At the r2SCAN level, Ba2Cu3Ge5 (space group Ibam) shows a reflectivity at 450 nm of 50 %, a reflectivity at 550 nm of 51 %, a reflectivity at 633 nm of 53 % and a reflectivity at 650 nm of 53 %.
According to r2SCAN, Zr5Rh2In4 (space group Pbam) has a reflectivity at 450 nm of 51 %, a reflectivity at 550 nm of 54 %, a reflectivity at 633 nm of 56 % and a reflectivity at 650 nm of 57 %.